Computed values

According to hybrid DFT (HSE06), substitutional Bi on the C site (Bi_C) in B4C in Cm (at the 2a Wyckoff position with 6 B nearest neighbours, average distance 1.74 Å) (remark: spin-orbit coupling matters here, and is left out; the host's gap may be too narrow; this method missed its lab check) has an E(+/−) - E_VBM of 2.85 eV and an E_CBM - E(+/−) of 0.95 eV.
According to hybrid DFT (HSE06), B on Si's site next to Si on Hf's site in HfSiO4 in I41/amd (charge 0, spin 1/2, about C1 symmetry, nucleus: O with 1 Si at 1.68 Å and 1 Hf at 2.49 Å, with the most spin) (remark: a lower, rearranged state exists; the sign means little, as η is near 1) has a ¹⁷O quadrupole coupling constant of 11.3 MHz and an EFG asymmetry parameter η of 0.91.
At the r²SCAN ΔSCF on r²SCAN+rVV10 geometries level, a surface W atom (bonded to H and 10 W, and to Si of the adsorbate; level with the adsorbate-free surface's top heavy atom; one of 4 alike) beside intact adsorbed Si2H6 on bare W(110) (coverage 0.88 per nm²) (remark: its lab check passed, but had no case like this; partly dissociated, with a bond stretched by over 18%; at best metastable, as a reacted form is lower) shows an EB(W 4f7/2) (EF = 0, calibrated to one experimental line) of 31.06 eV, a W 4f7/2 binding energy shift relative to the substrate peak of -0.33 eV, an initial-state term of ΔEB(W 4f7/2) relative to the substrate line of -0.23 eV and a W 4f7/2 final-state shift vs. the substrate line of -0.10 eV.
According to rev-vdW-DF2, an ordered monolayer of the phosphonic acid C11H23O3P (R-PO(OH)2 → RPO3H* + ½ H2, R = undec-10-enyl) on bare RuAl(110) surface (molecular coverage 3.99 nm⁻², 1 per periodic cell) (remark: not checked against measurements; r2SCAN+rVV10's magnetism here may be an artefact) has a ΔE_rxn per molecule (vs uncoated surface + gas, negative if favourable) of -2.71 eV, a monolayer formation energy per unit area from the uncoated surface and the gas (negative if favourable) of -10.8 eV/nm² and a Φ_bare of 4.95 eV.
At the ωB97X-D3(BJ) level, the gas-phase WH3Cl3···AlH3 adduct formed prior to ligand exchange to WH4Cl2 and AlH2Cl (in the singlet electronic state) shows a molar entropy at 298 K and 1 bar referenced to the isolated reactants of -143.1 J/(mol K), a d(W–Al) of the additional bond between the reactants of 2.74 Å, a W–Al Mayer BO (additional inter-reactant bond) of 0.46, a d(H–Al) of the additional bond between the reactants of 1.80 Å, a H–Al Mayer BO (additional inter-reactant bond) of 0.29 and a Hirshfeld fragment charge (first reactant) of -0.05 e.
At the hybrid DFT (HSE06) level, substitutional Ta on the Si site (Ta_Si) in 4H-SiC (4H polytype, charge 0, spin 1/2, on the quasi-cubic site of Si, about C1 symmetry, nucleus: Ta with 5 C at 2.02 to 2.92 Å, part of the defect and with the most spin) (remark: transition-metal guests' couplings missed their lab check; not fully relaxed; much of the isotropic part may be the PAW potential's error; the PAW potential made test molecules' isotropic parts too large; the orbital term is left out, and may be large; the isotropic part lacks core polarization; in a test radical the isotropic part was over 25% off the all-electron value) shows an isotropic part a_iso of the ¹⁸¹Ta hyperfine tensor of -221 MHz.
According to harmonic transition-state theory on optB88-vdW//rev-vdW-DF2, decomposition of SiF4* to SiF3* + F* on Ru/Si-terminated RuSi(110) in the CsCl structure type, preloaded with 14.4 Si/nm² (0.97 nm² surface supercell) (remark: the same calculation in rev-vdW-DF2 missed its lab check on clean surfaces' barriers; the surface itself rearranges) has a common logarithm of the rate constant of the back reaction in s⁻¹ per site, at 300 °C and unit coverages of 0.9.
At the r²SCAN+rVV10 level, an adsorbed iron cluster of 5 atoms on clean GaAs(110) (putative global minimum, unreacted with the surface) (remark: this method missed its lab check; an atom lies within the surface; a larger cell may hold a lower, longer shape; rests on an intact structure that is metastable against reacting with the surface; the heaped form may be barely stable, or a saddle) shows a detachment energy of one atom to an isolated adatom of 0.13 eV.
At the HSE06 on r²SCAN+rVV10 geometries level, antiparallel (AP) GaSe-type InS bilayer, stacked AbbA CbbC from bottom to top (bottom-up stacking notation, uppercase anions) (remark: not checked against measurements) shows a VBM energy at 0.18 of the way from Γ to K, with the vacuum level above the slab set to zero of -6.658 eV, a layer-projected weight of the valence band maximum (VBM) on layer 1 from the bottom of 50 %, a layer-projected weight of the valence band maximum (VBM) on layer 2 from the bottom of 50 %, a zone-center conduction-band minimum (CBM) measured from the upper-surface vacuum level of -4.380 eV, a wavefunction weight on layer 1 from the bottom at the conduction band edge Ec of 50 % and a wavefunction weight on layer 2 from the bottom at the conduction band edge Ec of 50 %.
At the rev-vdW-DF2 level, CH3 adsorbed on Si-terminated tetragonal WSi2(112) precovered with 4.0 N(CH3)2 per nm² (1.24 nm² cell) (remark: this method missed its lab check on clean surfaces) shows a binding energy to the surface (negative if bound) of -2.53 eV and an E_ads − E_ads(clean surface), positive if weaker of 0.37 eV.
According to DFT (r2SCAN), H interstitial near the amorphous HfO2/amorphous Al2O3 interface (1.9 Å inside a-Al2O3 from interface 1, coordinated by 1 O (q = +1) or 2 Al (q = -1)) (remark: one site in one model; not converged with the cell's size; the same calculation in HSE06 missed its lab check) has a (+1/-1) charge transition level above the a-HfO2 VBM of 3.20 eV.
According to transition-state theory with Eckart tunneling on r²SCAN-D4//ωB97X-D3(BJ), the homogeneous gas-phase protolytic reaction between W(OH)3Cl3 and H2O producing W(OH)4Cl2 and HCl (remark: the same calculation in ωB97M-V missed its lab check on rates; a lower saddle may exist) has a log10 rate constant (cm3 molecule-1 s-1, 100 °C, high-P limit) of -20.4, a log10 rate constant (cm3 molecule-1 s-1, 200 °C, high-P limit) of -19.1, a log10 rate constant (cm3 molecule-1 s-1, 300 °C, high-P limit) of -18.3 and a log10 rate constant (cm3 molecule-1 s-1, 400 °C, high-P limit) of -17.6.
At the harmonic transition-state theory on RPBE//rev-vdW-DF2 level, the reaction RhCp(CO)* → Rh(Cp)* + CO* on Rh(100) shows a common logarithm of the rate constant of the back reaction in s⁻¹ per site, at 300 °C and unit coverages of 4.5.
At the rev-vdW-DF2//r²SCAN+rVV10 level, the removal of one surface atom as TiF4(g) on initially bare anatase TiO2(001) surface at an adsorbed HF coverage of 7.0 nm⁻² (surface unit cell of 1.28 nm²) (remark: not checked against measurements; a rebuilt layer, which a real surface needn't reach; an upper bound; the starting surface has a lower form) shows an E_removal (easiest site found, any ligands from the surface) of 3.81 eV.
At the G0W0@ωB97X-D3(BJ)//ωB97X-D3(BJ) level, gaseous GeH2(OMe2) (name: (dimethyl ether)dihydridogermanium) shows a binding energy of occupied level 7, counted from the highest, with levels of like energy grouped of 15.7 eV, a binding energy of occupied level 8, counted from the highest, with levels of like energy grouped of 17.3 eV, a binding energy of occupied level 9, counted from the highest, with levels of like energy grouped of 17.4 eV and a binding energy of occupied level 10, counted from the highest, with levels of like energy grouped of 18.2 eV.
At the LAK on r²SCAN geometries level, an O atom (bonded to 3 Ga; 3.74 Å from the defect) at an O vacancy holding two H (charge +2; as one H on metal and a hydroxyl; the missing O was bonded to 1 In and 2 Ga; nearest metals Ga at 1.8 Å, Ga at 1.9 Å, In at 2.5 Å, Ga at 3.2 Å and Ga at 3.6 Å) in amorphous InGaO_x (In/Ga = 1/5) (remark: such values missed their lab check; a learned potential made the glass) shows a C_Q (e²qQ/h) of ¹⁷O of 5.44 MHz.